Simulation summary

HSE06 gives oxygen-site nitrogen in monoclinic HfO2 [P2_1/c, #14] (charge state 0, total spin 1/2, O site with CN = 3 (avg. O–Hf 2.08 Å), point group ≈ C1) (remark: this charge is never the stable one) a net spin on all the Hf atoms of 0.00 electrons, a net spin on all the N atoms of 0.85 electrons and a net spin on all the O atoms of 0.15 electrons.